RPBE ΔSCF on r²SCAN+rVV10 geometries run on clean (100) facet of the cubic polymorph of TaN (distorted structure), surface Ta atom (bonded to H and 5 N; 0.7 Å below the adsorbate-free surface's top heavy atom; one of 2 alike) beside intact adsorbed SiH2(NHtBu)2, coverage 0.65 × 10¹⁴ cm⁻² (remark: its lab check passed, but had no case like this; the thin slab distorts; the surface is metastable, as it has a lower form; the slab is probably too thin, so it may be 0.4 eV off) finished: ΔBE(Ta 4f7/2) vs. the substrate peak = -0.33 eV
PBEsol ΔSCF on r²SCAN+rVV10 geometries run on hydroxylated α-Al2O3(0001) termination with 15.3 μ-OH/nm², Ta atom (in a molecule with no bond to the surface; bonded to 5 N) of intact adsorbed Ta(NMe2)5, coverage 0.73 × 10¹⁴ cm⁻² (remark: not checked against measurements; less sure for a transition metal in a compound) finished: Ta 4f7/2 core-level shift vs. Ta bonded to 5 N in gas-phase pentakis(dimethylamido)tantalum = -0.70 eV
PBEsol ΔSCF on r²SCAN+rVV10 geometries run on clean monoclinic ZrO2(-111) slab, Ta atom (bonded to 5 Cl, and to O of the surface) of intact adsorbed TaCl5, coverage 0.75 × 10¹⁴ cm⁻² (remark: not checked against measurements; less sure for a transition metal in a compound) finished: tantalum 4f7/2 core-electron binding energy shift (ΔCEBE) from Ta bonded to 5 Cl in gaseous TaCl5 = -1.94 eV